First-principles data

[AM05] In4As3P in P-43m, uniaxially strained by +2.25% along [001]: calculated electronic band gap = 0.0 eV
[HSE06@PBE] Sb4STe5 in Pm (remark: doubtful: the k-points may have missed a band edge, or a crossing of bands): calculated electronic band gap = 0.3 eV
[LDA] BaZrGe2 in Pmn21, -2% uniaxial strain along [010]: calculated electronic band gap = 0.0 eV
[WC] C3Si in P3m1, +3.6% shear strain between [0001] and [1-100]: calculated electronic band gap = 1.1 eV